1. the gas-phase dissociative electron attachment e⁻ + Si(nPr)Cl → SiCl⁻ + nPr: PBE0-D3(BJ)//ωB97X-D3(BJ) (remark: not checked against measurements) thermochemical threshold E$_{th}$(0 K) 1.56 eV
2. gas-phase dissociative electron attachment e⁻ + SiF2(NHtBu) → SiF(NHtBu)⁻ + F: r2SCAN-D4//ωB97X-D3(BJ) (remark: not checked against measurements) thermochemical threshold E$_{th}$(0 K) 4.85 eV
3. electron-induced gas-phase heterolytic cleavage of GeH$_{3}$(NiPr$_{2}$) to GeH$_{3}$⁻ and NiPr$_{2}$⁺ with rearrangement of the cation: r2SCAN-D4//ωB97X-D3(BJ) (remark: not checked against measurements) thermochemical threshold E$_{th}$(0 K) 6.30 eV
4. gas-phase dissociative electron attachment e⁻ + Htfac → CF3C(OH)CHCO⁻ (rearranged) + CH3, parent molecule: trifluoroacetylacetone (enol): B2GP-PLYP-D3(BJ)//ωB97X-D3(BJ) (remark: not checked against measurements) thermochemical threshold E$_{th}$(0 K) 0.20 eV
5. the gas-phase dissociative electron attachment e⁻ + Si(allyl)F3 → SiF3 + allyl⁻: PBE0-D3(BJ)//ωB97X-D3(BJ) (remark: not checked against measurements) thermochemical threshold E$_{th}$(0 K) 3.02 eV
6. NCO⁺ + SiCl$_{2}$ + 2e⁻ fragmentation channel of gas-phase SiCl$_{2}$(NCO) under electron impact: CCSD(T)//ωB97X-D3(BJ) (remark: not checked against measurements) thermochemical threshold E$_{th}$(0 K) 14.81 eV
7. gas-phase dissociative attachment (e + AlF(NH$_{2}$)$_{2}$ → NH$_{2}$⁻ + AlF(NH$_{2}$)): ωB97M-V//ωB97X-D3(BJ) (remark: not checked against measurements) thermochemical threshold E$_{th}$(0 K) 4.02 eV
8. gas-phase dissociative ionization e⁻ + Ga(iPr) → Ga⁺ + iPr + 2 e⁻: r2SCAN-D4//ωB97X-D3(BJ) (remark: not checked against measurements) thermochemical threshold E$_{th}$(0 K) 8.17 eV
9. gas-phase dissociative ionization e⁻ + AgCl(CNMe) → Ag(CNMe)⁺ + Cl + 2 e⁻, CNMe: methyl isocyanide: r2SCAN-D4//ωB97X-D3(BJ) (remark: not checked against measurements) thermochemical threshold E$_{th}$(0 K) 10.24 eV
10. the gas-phase dissociative electron attachment e⁻ + SnH2(iPr) → SnH(iPr) + H⁻: PBE0-D3(BJ)//ωB97X-D3(BJ) (remark: not checked against measurements) thermochemical threshold E$_{th}$(0 K) 1.44 eV
11. gas-phase DI channel e⁻ + WF(OH) → 2e⁻ + W(OH)⁺ + F: r2SCAN-D4//ωB97X-D3(BJ) (remark: not checked against measurements; a ground state's spin is unsure) thermochemical threshold E$_{th}$(0 K) 13.38 eV
12. gas-phase dissociative ionization e⁻ + SiH2(OMe2) → SiH(OMe2) + H⁺ + 2 e⁻: B2GP-PLYP-D3(BJ)//ωB97X-D3(BJ) (remark: not checked against measurements) thermochemical threshold E$_{th}$(0 K) 16.80 eV
13. gas-phase dissociative ionization e⁻ + Rh(dmae) → Rh + dmae⁺ (rearranged) + 2 e⁻, dmae: 2-dimethylaminoethoxo: r2SCAN-D4//ωB97X-D3(BJ) (remark: not checked against measurements; a ground state's spin is unsure; an atom's spin-orbit lowering may be too small) thermochemical threshold E$_{th}$(0 K) 8.30 eV
14. gas-phase reaction e + SiF(NH$_{2}$) → Si(NH$_{2}$) + F⁺ + 2e: ωB97M-V//ωB97X-D3(BJ) (remark: not checked against measurements) thermochemical threshold E$_{th}$(0 K) 23.82 eV
15. the gas-phase dissociative electron attachment e⁻ + NiF(OH) → Ni(OH)⁻ + F: B2GP-PLYP-D3(BJ)//ωB97X-D3(BJ) (remark: not checked against measurements; a ground state's spin is unsure) thermochemical threshold E$_{th}$(0 K) 4.29 eV
16. gas-phase dissociative attachment (e + Ti(SiCl$_{3}$)Cl$_{3}$ → SiCl$_{3}$⁻ + TiCl$_{3}$): B2GP-PLYP-D3(BJ)//ωB97X-D3(BJ) (remark: not checked against measurements) thermochemical threshold E$_{th}$(0 K) -0.85 eV
17. gas-phase reaction e + As(O)H$_{2}$ → AsH$_{2}$ + O⁺ + 2e: ωB97M-V//ωB97X-D3(BJ) (remark: not checked against measurements) thermochemical threshold E$_{th}$(0 K) 17.05 eV
18. the gas-phase dissociative ionization e⁻ + AsH2Cl → AsH2⁺ + Cl + 2 e⁻: CCSD(T)//ωB97X-D3(BJ) (remark: not checked against measurements) thermochemical threshold E$_{th}$(0 K) 12.42 eV
19. the gas-phase dissociative ionization e⁻ + ZrCp → Zr⁺ + Cp + 2 e⁻: B2GP-PLYP-D3(BJ)//ωB97X-D3(BJ) (remark: not checked against measurements; a ground state's spin is unsure; an atom's spin-orbit lowering may be too small) thermochemical threshold E$_{th}$(0 K) 10.61 eV
20. CO⁺ + W(CO)$_{3}$(OH$_{2}$) + 2e⁻ fragmentation channel of gas-phase W(CO)$_{4}$(OH$_{2}$) under electron impact: PBE0-D3(BJ)//ωB97X-D3(BJ) (remark: not checked against measurements) thermochemical threshold E$_{th}$(0 K) 15.98 eV
21. gas-phase dissociative electron attachment e⁻ + MgH(NEtMe) → Mg(NEtMe) + H⁻: B2GP-PLYP-D3(BJ)//ωB97X-D3(BJ) (remark: not checked against measurements) thermochemical threshold E$_{th}$(0 K) 2.37 eV
22. the gas-phase dissociative ionization e⁻ + Mo(NH3) → Mo + NH3⁺ + 2 e⁻: r2SCAN-D4//ωB97X-D3(BJ) (remark: not checked against measurements; a ground state's spin is unsure) thermochemical threshold E$_{th}$(0 K) 10.16 eV
23. gas-phase dissociative ionization e⁻ + CH2=C=CH2 → CH2C≡CH + H⁺ + 2 e⁻, parent molecule: allene: B2GP-PLYP-D3(BJ)//ωB97X-D3(BJ) (remark: this method's mean absolute error is over its lab check's limit) thermochemical threshold E$_{th}$(0 K) 17.34 eV
24. dissociative electron capture by gaseous MoSCl$_{3}$ to give MoSCl$_{2}$⁻ and atomic chlorine: CCSD(T)//ωB97X-D3(BJ) (remark: not checked against measurements; some of this molecule's thresholds have a large triples correction) thermochemical threshold E$_{th}$(0 K) 0.92 eV
25. the gas-phase dissociative ionization e⁻ + AlH2(tBu) → AlH2 + tBu⁺ + 2 e⁻: PBE0-D3(BJ)//ωB97X-D3(BJ) (remark: not checked against measurements) thermochemical threshold E$_{th}$(0 K) 9.43 eV
26. gas-phase DI process e⁻ + GeH$_{2}$F → GeH$_{2}$⁺ (weakly associated fragments) + F + 2e⁻: r2SCAN-D4//ωB97X-D3(BJ) (remark: not checked against measurements) thermochemical threshold E$_{th}$(0 K) 13.32 eV
27. the gas-phase dissociative electron attachment e⁻ + PtO(OH) → Pt(OH)⁻ + O: PBE0-D3(BJ)//ωB97X-D3(BJ) (remark: not checked against measurements) thermochemical threshold E$_{th}$(0 K) 2.56 eV
28. the gas-phase dissociative electron attachment e⁻ + Mo(CO)5(PH3) → Mo(CO)4(PH3)⁻ + CO: PBE0-D3(BJ)//ωB97X-D3(BJ) (remark: not checked against measurements) thermochemical threshold E$_{th}$(0 K) 0.18 eV
29. neutral loss of CH on electron ionization of gaseous C$_{2}$H$_{3}$ (products: CH$_{2}$⁺ + CH + 2 e⁻), parent molecule: vinyl radical: B2GP-PLYP-D3(BJ)//ωB97X-D3(BJ) (remark: not checked against measurements) thermochemical threshold E$_{th}$(0 K) 17.26 eV
30. gas-phase dissociative electron attachment e⁻ + AlCl(NMe2) → Al(NMe2) + Cl⁻: CCSD(T)//ωB97X-D3(BJ) (remark: not checked against measurements) thermochemical threshold E$_{th}$(0 K) -0.23 eV
31. gas-phase dissociative electron attachment e⁻ + Si(O)MeCl → SiMeCl + O⁻: ωB97M-V//ωB97X-D3(BJ) (remark: not checked against measurements) thermochemical threshold E$_{th}$(0 K) 4.58 eV
32. electron-impact fragmentation of TiF$_{3}$(NH$_{3}$) gas into the anion TiF$_{3}$⁻ and the cation NH$_{3}$⁺: B2GP-PLYP-D3(BJ)//ωB97X-D3(BJ) (remark: not checked against measurements) thermochemical threshold E$_{th}$(0 K) 10.17 eV